First-principles data

1. TiTa₈AlC₆ in P6̄m2, -2% [112̄0] uniaxial strain: DFT (PBE) (remark: doubtful: the cells may differ in a second way, such as a distortion that only some of them made, so their differences needn't come from the stated change) density of electronic states g(E) within roughly 0.4 eV on either side of the Fermi level 0.434 states/eV per atom, spin polarization ratio near the Fermi energy 4.53 %, maximum local spin moment 0.358 μ_B, strain energy per atom 5.336 meV atom⁻¹
2. C14 Laves phase NbFe₂: r2SCAN meta-GGA density of electronic states g(E) within roughly 0.4 eV on either side of the Fermi level 0.960 states/eV per atom, spin polarization ratio near the Fermi energy 24.42 %, maximum local spin moment 2.453 μ_B
3. TaTiN2 in Amm2: vdW-DF-cx density of electronic states g(E) within roughly 0.4 eV on either side of the Fermi level 0.530 states/eV per atom, maximum local spin moment 0.154 μ_B
4. AuCuSn₂ in C2/m: SCAN density of electronic states g(E) within roughly 0.4 eV on either side of the Fermi level 0.323 states/eV per atom
5. magnetite (Fe3O4) in Fd-3m: r²SCAN+rVV10 density of electronic states g(E) within roughly 0.4 eV on either side of the Fermi level 0.475 states/eV per atom, spin polarization ratio near the Fermi energy -72.98 %, maximum local spin moment 3.789 μ_B [lab value: ordered moment 3.82 μB (single crystal, for Fe, 298 K, A (tetrahedral) site, 1.2% Ti, room temperature uncertain)]
6. NbVN2 in Pmm2: rev-vdW-DF2 density of electronic states g(E) within roughly 0.4 eV on either side of the Fermi level 0.173 states/eV per atom
7. pyrite-type osmium diselenide: DFT-LDA density of electronic states g(E) within roughly 0.4 eV on either side of the Fermi level 0.085 states/eV per atom
8. TaNb₂Ru₉ in P4/mmm, -2.4% uniaxial deformation along [110], cell otherwise fixed: optB88-vdW density of electronic states g(E) within roughly 0.4 eV on either side of the Fermi level 1.074 states/eV per atom